Calculated properties

* the reaction Ir(CH2CHCH2)3* → Ir(CH2CHCH2)2* + CH2CHCH2* on Ir(211) precovered with 5.5 H per nm², 1.82 nm² cell: harmonic transition-state theory on optB88-vdW//rev-vdW-DF2 (remark: the same calculation in rev-vdW-DF2 missed its lab check on clean surfaces' barriers; any barrier to entering the layer is left out; may be too fast, as any rise to the separated fragments isn't counted) log10(reaction probability per collision from the gas) at 300 °C, site blocking by the layer ignored 0.0
* aminated monoclinic HfO2(001), with 3.8 bridging NH2 and 3.8 bridging OH per nm², one impact of a neutral 25 eV Ar atom, incident along the normal, aimed at a point 0.1 Å from the highest Hf atom, on a line that passes 1.90 Å from H 1.2 Å above the top and 1.82 Å from N 0.4 Å above the top, slab at 0 K, depths below the host's highest atom, negative above it: r2SCAN molecular dynamics (remark: one trajectory, not a mean) projectile kinetic energy at 37.6 fs 7.96 eV, projectile kinetic energy at 46.6 fs 12.00 eV, projectile kinetic energy at 55.6 fs 12.39 eV, projectile kinetic energy at 64.6 fs 12.46 eV, projectile kinetic energy at 73.6 fs 12.48 eV, projectile kinetic energy at 82 fs 12.47 eV
* Mo(CH₂CHCHCH₂)₃* dissociation to Mo(CH₂CHCHCH₂)₂(CH₂CHCHCH)* + H* on H/Mo(110) with an initial coverage of 11.4 H atoms/nm², slab area 1.75 × 10⁻¹⁴ cm² per cell: rev-vdW-DF2 (remark: the barrier may be far too high, as the path may not begin at the reactant's lowest pose) r(C···H) of the scissile bond in the transition structure 1.77 Å, abs(ν_imag) at the TS, rigid slab 682 cm^-1, net Bader charge on the adsorbate in the activated complex -2.50 e, ΔZPE‡ (forward) -0.16 eV
* amorphous gallium-zinc oxide (1:1 Ga:Zn), Zn atom (bonded to 4 O; 2.44 Å from the defect) at interstitial H (charge +1; as a hydroxyl; nearest metals Zn at 2.3 Å, Zn at 2.4 Å, Zn at 2.4 Å, Zn at 2.6 Å and Ga at 3.6 Å): LAK on r2SCAN geometries (remark: such values missed their lab check; a learned potential made the glass) QCC C_Q for Zn-67 31.8 MHz
* reaction HI* → H* + I* on Rh(111) precovered with 1.3 hfac per nm², 1.57 nm² cell, hfac: hexafluoroacetylacetonate: optB88-vdW//rev-vdW-DF2 (remark: the same calculation in rev-vdW-DF2 missed its lab check on clean surfaces' barriers; the saddle is mainly another motion than the bond's breaking) transition-state energy relative to the adsorbed reactant 0.10 eV, Ea,rev (from separately adsorbed products) 1.85 eV
* amorphous In-Ga-Zn oxide (In:Ga:Zn = 1:4:1), H atom (neighbours Ga at 1.68 Å (which has 4 O), Zn at 1.86 Å (4 O); nearest O at 2.44 and 2.47 Å) at interstitial H (charge -1; as H on metal; nearest metals Ga at 1.7 Å, Zn at 1.9 Å, Zn at 2.6 Å, Ga at 3.1 Å and Ga at 3.3 Å): HSE06 on r2SCAN geometries (remark: such values missed their lab check, which had only other elements; a learned potential made the glass; usually not the lowest form at this charge) electric quadrupole coupling constant C_Q of the ²H nucleus 0.043 MHz, η (EFG) 0.55
* NiCl adsorbed on Ni-terminated δ-Ni2Si(100) (axes b < a < c) precovered with 22.9 Ni per nm², slab area 1.05 × 10⁻¹⁴ cm² per cell: optB88-vdW//rev-vdW-DF2 (remark: the same calculation in rev-vdW-DF2 missed its lab check on clean surfaces) formation energy E_f with respect to solid nickel and gaseous HCl and H₂ -1.50 eV, ΔE_ads relative to the clean surface (positive = weaker adsorption) -0.16 eV
* alpha-alumina [R3̄c], Y–Si complex (Y_Al–Si_Al), q = 0, S = 1/2, approximately C3 symmetry: hybrid DFT (HSE06) (remark: this charge is never the stable one) total spin population on the Al atoms 0.02 electrons, total spin population on the O atoms 0.44 electrons, total spin population on the Si atoms 0.48 electrons, total spin population on the Y atoms 0.06 electrons
* thermal ALD of NiSi on Ni/Si-terminated NiSi(010) (axes b < a < c) from Ni(Me-amd)2, then Si3H8, doses: 10 Pa for 2 s then 100 Pa for 10 s, with 5 s purges, Me-amd: N,N'-dimethylacetamidinate: a mean-field microkinetic model on optB88-vdW//rev-vdW-DF2 (worse than guessing on published processes) (remark: this model missed its lab check; growth from the precursor alone may be false; the precursor already loosens a ligand as it lands; the model has no sink for the precursor's carbon, so any that stays limits growth; saturation is unsure, as dense layers rebuild the surface; self-limited growth, off the film's composition, with solid C favoured) net number of Ni atoms deposited per unit area per cycle at 100 °C 0.61 atoms/nm², net number of Si atoms deposited per unit area per cycle at 100 °C 0.30 atoms/nm²
* amorphous gallium-zinc oxide (2:1 Ga:Zn), O atom (bonded to 2 Ga and 1 Zn; to 2 Ga and 2 Zn without the defect; 2.50 Å from the defect) at an O vacancy (charge +2; the missing O was bonded to 2 Ga and 1 Zn; nearest metals Ga at 2.0 Å, Ga at 2.3 Å, Zn at 2.5 Å, Ga at 3.1 Å and Ga at 3.4 Å): DFT (r2SCAN) (remark: such values missed their lab check; a learned potential made the glass; includes a lasting rearrangement of the glass; the sign means little, as η is near 1) electric quadrupole coupling constant C_Q of the O-17 nucleus 4.33 MHz, η (EFG) 0.92
* the reaction CH3CH* → CH2CH* + H* on Al/Ru-terminated RuAl(110): harmonic transition-state theory on RPBE//rev-vdW-DF2 base-10 logarithm of the forward reaction rate constant in s⁻¹ at 200 °C 12.3, base-10 logarithm of the forward reaction rate constant in s⁻¹ at 300 °C 12.5, base-10 logarithm of the forward reaction rate constant in s⁻¹ at 400 °C 12.6, lg(k_rev/s⁻¹) at 300 °C, site-normalised, unit coverages 8.8
* amorphous indium-zinc oxide (5:1 In:Zn), In atom (with a share of the trapped electrons; neighbours O at 2.06, 2.13, 2.16 and 2.21 Å; nearest metal In at 3.02 Å; 2.19 Å from the defect) at an O vacancy (charge 0; the missing O was bonded to 3 In; nearest metals In at 1.8 Å, In at 1.9 Å, In at 2.2 Å, Zn at 3.4 Å and Zn at 3.5 Å): LAK on r2SCAN geometries (remark: such values missed their lab check, which had only other elements; a learned potential made the glass; it may ionize in a larger cell; includes a lasting rearrangement of the glass) quadrupole coupling constant C_Q of ¹¹⁵In 315 MHz, η (EFG) 0.47